Compound & Symmetry & Case & Theory & Remark & Calculated band gap [eV] & experiment \\
\hline
RhAsS & P213, no. 198 & - & SG4 & - & 1.16 & RhAsS (phase not stated): band gap 1.2 eV \\
TaRhAl2 & P4/mmm & (110) surface, 16.5 Å film & HSEsol & - & 0.00 & - \\
ZnInGaSnN4 & Pm, no. 6 & - & DFT (PBEsol) & - & 0.00 & - \\
ZnGeO3 & Pnma & (001) surface, 7.5 Å film & DFT (PBEsol) & - & 1.41 & - \\
LaScP2 & R-3m & (11-20) surface, 11.9 Å film & HSE03 & - & 0.00 & - \\
Mg-Pd-Ag compound MgPd5Ag4 & P4/mmm, no. 123 & (110) surface plane, film 6.7 angstroms in thickness & r²SCAN+SOC & - & 0.00 & - \\
ordered K0.75Rb0.25LiTe & I4mm, no. 107 & - & hybrid DFT (HSE06) & - & 3.22 & - \\
TiRu2Ge & - & (110) film, about 8 Å thick & DFT (r2SCAN) & - & 0.00 & - \\
SrCa2Cu9 & C2/m & (100) surface, 12.6 Å film & DFT (r2SCAN) & - & 0.00 & - \\
gallium oxide (Ga2O3) & Pbcn, no. 60 & (010) surface plane, film 5.0 angstroms in thickness & HSEsol & - & 2.87 & bulk Ga2O3 (β, C2/m): optical gap 4.55 eV (single crystal, (010) face, UV transmission) \\
ordered Mo0.75W0.25S2 & Imm2, no. 44 & - & HSE06+D3(BJ) & - & 1.41 & - \\
La-Pd-Au-Sn compound LaPdAuSn2 & P4/nmm, no. 129 & (100) surface plane, film 6.9 angstroms in thickness & r²SCAN+SOC & - & 0.00 & - \\
Pd-Au-In compound PdAuIn2 & P4/mmm, no. 123 & (110) surface plane, film 4.7 angstroms in thickness & BEEF-vdW & - & 0.00 & - \\
Cs3Ag2Cl3IBr & I-4m2, no. 119 & - & hybrid DFT (HSE06) & - & 2.83 & - \\
Mg-Ga compound MgGa2 & P63/mmc, no. 194 & (0001) surface plane, film 13.6 angstroms in thickness & HISS & - & 0.00 & - \\
Ru-Rh compound RuRh3 & P63/mmc, no. 194 & (0001) surface plane, film 8.6 angstroms in thickness & hybrid DFT (HSE06) & - & 0.00 & - \\
lutetium copper oxide (LuCu2O4) & I41/a, no. 88 & - & hybrid DFT (HSE06) & - & 0.00 & - \\
chromium phosphide (CrP2) & - & thin (100)-oriented layer, approximately 7 Å thick & WC & - & 0.00 & - \\
Y-Ni-Au-In compound Y3Ni2AuIn3 & P-62m, no. 189 & (10-10) surface plane, film 13.0 angstroms in thickness & DFT (r2SCAN) & - & 0.00 & - \\
Mo-Al compound Mo3Al8 & C2/m, no. 12 & - & HSEsol & doubtful & 0.28 & - \\
Ir-Co compound Ir3Co & Imm2, no. 44 & (100) surface plane, film 4.0 angstroms in thickness & BEEF-vdW & - & 0.00 & - \\
ordered Cs0.5Na2.5As & P3m1, no. 156 & - & hybrid DFT (HSE06) & - & 0.39 & - \\
SrMgAgAl2 & Imm2 & (010) surface, 4.5 Å film & hybrid DFT (HSE06) & - & 0.00 & - \\
MnAg3S4 & I-42m & (100) surface, 5.6 Å film & DFT (r2SCAN) & - & 0.19 & - \\
Mg-Au-Zn compound MgAu6Zn5 & Immm, no. 71 & (001) surface plane, film 19.7 angstroms in thickness & hybrid DFT (HSE06) & - & 0.00 & - \\
ordered LiBa0.5Sr0.5Bi & P-3m1, no. 164 & (11-20) surface plane, film 9.9 angstroms in thickness & HSE12s & - & 1.02 & - \\
ScAsTe & - & thin (010)-oriented layer, thickness t ≈ 8 Å (ordered-cell indices), Sb substitution at the outermost As sites & HSEsol & - & 0.00 & - \\
Y2CI2 & P-3m1, no. 164 & 2D slab, thickness 1 layer & r²SCAN+rVV10 & - & 0.81 & - \\
ordered NbW0.2Mo0.8 & P4/mmm, no. 123 & (101) surface plane, film 6.3 angstroms in thickness & hybrid DFT (HSE06) & - & 0.00 & - \\
zinc telluride (ZnTe) & Pmmn, no. 59 & (100) surface plane, film 8.6 angstroms in thickness & HSEsol & - & 2.60 & bulk ZnTe (zinc blende, F-43m): band gap 2.25 eV \\
Mg-Sc-Ag compound Mg2Sc2Ag3 & R-3m, no. 166 & - & hybrid DFT (HSE06) & - & 0.00 & - \\
calcium zinc germanide (CaZnGe) & P-62m, no. 189 & (10-10) surface plane, film 11.9 angstroms in thickness & hybrid DFT (HSE06) & - & 0.00 & - \\